Calculated properties

At the HISS level, a pair made of a substitutional Al impurity at the Si site and the Si vacancy in 4H-SiC (hexagonal and quasi-cubic Si sites, net spin 1 μB at charge 0 and 2 μB at charge -1, metastable configuration at charge 0) (remark: the same atoms are lower as another defect; may be a broken-symmetry spin state; the spin is unsure; the pair isn't bound at some charges) shows a mass-weighted displacement ΔQ between the charge states (0/-1) of 1.02 amu^½ Å and a largest displacement of an atom between the charge states (0/-1) of 0.20 Å.
At the hybrid DFT (HSE06) level, a pair made of a substitutional As atom and a substitutional Sb atom in Si (total magnetic moment 0 μB for q = +2 and 1 μB for q = +1) (remark: the pair isn't bound at some charges) shows a mass-weighted displacement ΔQ between the charge states (+2/+1) of 1.19 amu^½ Å and a largest displacement of an atom between the charge states (+2/+1) of 0.08 Å.
According to hybrid DFT (HSE06), V_O near the a-Al2O3/β-Ga2O3(-201) interface (3-coordinated site (all Al) in amorphous Al2O3, 1.1 Å away from interface 1) (remark: one site in one model; not converged with the cell's size; a lower structure may be missing; this method missed its lab check; includes rebonding) has a mass-weighted displacement ΔQ between the charge states (+2/0) of 9.6 amu^½ Å.
At the DD-r2SCAN level, a pair made of a substitutional C impurity at the Si site and a substitutional C impurity at the Si site in beta-Si3N4 (spin-polarized, total moment 0 μB at charge state 0 and 1 μB at charge state -1, not the lowest-energy structure but a metastable one at charge state -1) (remark: one charge is never the lowest (negative U); the pair isn't bound at some charges) shows a mass-weighted displacement ΔQ between the charge states (0/-1) of 0.99 amu^½ Å and a largest displacement of an atom between the charge states (0/-1) of 0.18 Å.
At the DD-r2SCAN level, the As–vacancy pair in Ge (total magnetic moment 0 μB for q = -1 and 1 μB for q = -2) (remark: the spin is unsure; depends on the cell's size) shows a mass-weighted displacement ΔQ between the charge states (-1/-2) of 1.50 amu^½ Å and a largest displacement of an atom between the charge states (-1/-2) of 0.06 Å.
At the hybrid DFT (HSE06) level, a vacancy of B in h-BN (space group P63/mmc) (net spin 2 μB at charge -1 and 1 μB at charge -2) shows a mass-weighted displacement ΔQ between the charge states (-1/-2) of 5.57 amu^½ Å and a largest displacement of an atom between the charge states (-1/-2) of 1.01 Å.
According to hybrid DFT (HSE06), a near-interface V_Ga for Si3N4 on polar-face Al0.25Ga0.75N (site 0.7 Å inside Al0.25Ga0.75N from interface 1, where the metal face (0001) of Al0.25Ga0.75N meets Si3N4, with 4 N nearest neighbours) (remark: one site in one model; includes a wider rearrangement of the stack; this method missed its lab check; includes rebonding) has a mass-weighted displacement ΔQ between the charge states (+1/-1) of 12.2 amu^½ Å.
According to hybrid DFT (HSE06), a substitutional Ba impurity at the Zr site in monoclinic ZrO2 (total magnetic moment 1 μB for q = +1 and 0 μB for q = 0) (remark: the same atoms are lower as another defect) has a mass-weighted displacement ΔQ between the charge states (+1/0) of 2.60 amu^½ Å and a largest displacement of an atom between the charge states (+1/0) of 0.34 Å.
At the hybrid DFT (HSE06) level, a substitutional Ag impurity at the In site in InP (total magnetic moment 1 μB for q = -1 and 0 μB for q = -2) shows a mass-weighted displacement ΔQ between the charge states (-1/-2) of 2.30 amu^½ Å and a largest displacement of an atom between the charge states (-1/-2) of 0.08 Å.
At the HISS level, a substitutional Ag impurity at the In site in bixbyite In2O3 (In sublattice position coordinated by 6 O atoms, mean separation 2.18 Å, total spin magnetization 1 μB (charge state +1), 0 μB (charge state 0), metastable state of the 0 defect) shows a mass-weighted displacement ΔQ between the charge states (+1/0) of 2.43 amu^½ Å and a largest displacement of an atom between the charge states (+1/0) of 0.29 Å.
At the hybrid DFT (HSE06) level, a near-interface indium vacancy at the Al2O3/In0.5Ga0.5As(001) interface with cation termination (3.3 Å into the In0.5Ga0.5As from interface 2, the lower cation-terminated (001) face of In0.5Ga0.5As against Al2O3, at a site bonded to 4 As) (remark: one site in one model; one charge is only metastable; the defect moves or rebonds away from this site; includes a wider rearrangement of the stack; this method missed its lab check; includes rebonding) shows a mass-weighted displacement ΔQ between the charge states (+1/0) of 35.8 amu^½ Å.
At the DFT (r2SCAN) level, a substitutional Sb impurity at the Hf site in HfZrO4 (space group Pc) (spin-polarized, total moment 1 μB at charge state -2 and 0 μB at charge state -3, not the lowest-energy structure but a metastable one at charge state -3) (remark: one charge is never the lowest (negative U); the same atoms are lower as another defect) shows a mass-weighted displacement ΔQ between the charge states (-2/-3) of 5.75 amu^½ Å and a largest displacement of an atom between the charge states (-2/-3) of 0.46 Å.
According to DD-r2SCAN, a substitutional Ag impurity at the Zn site in sphalerite (ZnS) (total magnetic moment 1 μB for q = 0 and 0 μB for q = -1) has a mass-weighted displacement ΔQ between the charge states (0/-1) of 1.93 amu^½ Å and a largest displacement of an atom between the charge states (0/-1) of 0.09 Å.
At the DD-r2SCAN level, a pair made of a substitutional Ti impurity at the Hf site and a Li interstitial in monoclinic HfO2 (space group P2_1/c) (total magnetic moment 0 μB for q = +1 and 1 μB for q = 0) shows a mass-weighted displacement ΔQ between the charge states (+1/0) of 2.33 amu^½ Å and a largest displacement of an atom between the charge states (+1/0) of 0.15 Å.
According to HISS, a Ti interstitial in GaAs (total magnetic moment 2 μB for q = +2 and 3 μB for q = +1) has a mass-weighted displacement ΔQ between the charge states (+2/+1) of 1.55 amu^½ Å and a largest displacement of an atom between the charge states (+2/+1) of 0.09 Å.
According to DD-r2SCAN, a substitutional Al impurity at the Ti site in tetragonal SrTiO3 (total magnetic moment 1 μB for q = 0 and 0 μB for q = -1) (remark: one charge is never the lowest (negative U); depends on the cell's size; may include a distortion of the host itself) has a mass-weighted displacement ΔQ between the charge states (0/-1) of 3.09 amu^½ Å and a largest displacement of an atom between the charge states (0/-1) of 0.17 Å.
At the DFT (r2SCAN) level, a pair made of a substitutional N impurity at the O site and antisite Zn on the Ga sublattice in InGaZnO4 (space group P2/m) (with an ordered cation distribution, O site with local environment 2 Ga + 2 Zn, mean neighbour distance 1.99 Å, net spin moment 2 μB when the charge is 0 and 1 μB when it is -1, in a metastable geometry when it is -1) (remark: one charge is never the lowest (negative U); the pair isn't bound at some charges) shows a mass-weighted displacement ΔQ between the charge states (0/-1) of 1.64 amu^½ Å and a largest displacement of an atom between the charge states (0/-1) of 0.10 Å.
At the DFT (r2SCAN) level, a pair made of a substitutional Ti impurity at the Ga site and the O vacancy in β-Ga2O3 (space group C2/m) (Ga site with 6 O neighbours at a mean 2.00 Å and O site with 4 Ga neighbours at a mean 2.01 Å, magnetic moment 0 μ_B at q = +3 and 1 μ_B at q = +2) (remark: one charge is never the lowest (negative U); the pair isn't bound at some charges) shows a mass-weighted displacement ΔQ between the charge states (+3/+2) of 1.60 amu^½ Å and a largest displacement of an atom between the charge states (+3/+2) of 0.12 Å.
At the HISS level, a substitutional Bi impurity at the Al site in sapphire (Al2O3) (total magnetic moment 1 μB for q = +1 and 0 μB for q = 0) shows a mass-weighted displacement ΔQ between the charge states (+1/0) of 2.22 amu^½ Å and a largest displacement of an atom between the charge states (+1/0) of 0.13 Å.
At the DD-r2SCAN level, a H interstitial in CdTe (total magnetic moment 1 μB for q = 0 and 0 μB for q = -1) (remark: one charge is never the lowest (negative U)) shows a mass-weighted displacement ΔQ between the charge states (0/-1) of 17.75 amu^½ Å and a largest displacement of an atom between the charge states (0/-1) of 2.52 Å.
According to hybrid DFT (HSE06), a pair made of a substitutional Sn atom and a H interstitial in cubic diamond (C) (total magnetic moment 0 μB for q = +1 and 1 μB for q = 0) (remark: the pair isn't bound at some charges) has a mass-weighted displacement ΔQ between the charge states (+1/0) of 2.18 amu^½ Å and a largest displacement of an atom between the charge states (+1/0) of 0.78 Å.
At the hybrid DFT (HSE06) level, a single Ge vacancy in the near-interface region of GeO2 on (001)-oriented Ge (0.9 Å into the Ge from interface 1, at a site bonded to 2 Ge + 2 O) (remark: one site in one model; one charge is only metastable; the defect moves or rebonds away from this site; includes a wider rearrangement of the stack; not converged with the cell's size; this method missed its lab check; includes rebonding) shows a mass-weighted displacement ΔQ between the charge states (0/-2) of 18.1 amu^½ Å.
At the HISS level, a pair made of a substitutional As impurity at the N site and a substitutional B impurity at the Ga site in GaN (total magnetic moment 1 μB for q = +1 and 0 μB for q = 0) shows a mass-weighted displacement ΔQ between the charge states (+1/0) of 1.48 amu^½ Å and a largest displacement of an atom between the charge states (+1/0) of 0.17 Å.
At the DD-r2SCAN level, S on O's site next to interstitial Li in α-quartz SiO2 (space group P3221) (net spin 1 μB at charge 0 and 0 μB at charge -1) (remark: one charge is never the lowest (negative U)) shows a mass-weighted displacement ΔQ between the charge states (0/-1) of 5.08 amu^½ Å and a largest displacement of an atom between the charge states (0/-1) of 0.41 Å.